| formula | symmetry | method | ΔEf [eV atom⁻¹] |
|---|---|---|---|
| orthorhombic MnPdPtNi | Pmmm, #47 | PET-OMat-S (machine-learned potential) | -0.25 |
| Sc3BiO6 | R3 | MACE-MPA-0 (machine-learned potential) | -3.06 |